Calculated properties

| Formula | Space group | Case | Method | Seebeck coefficient at 600 K and a hole concentration of 10²¹ cm⁻³ with a scattering rate proportional to the density of states [μV/K] |
|---|---|---|---|---|
| Ca2RuH4 | I4/mmm | temperature: 600, bands: hse06, doping: 21 | Boltzmann transport with scattering in proportion to the density of states (r2SCAN's bands fitted to HSE06's, with spin-orbit coupling) | -104 |
| Tl2SnCl6 | Fm-3m | temperature: 600, doping: 21 | scattering in proportion to the density of states in r2SCAN | 186 |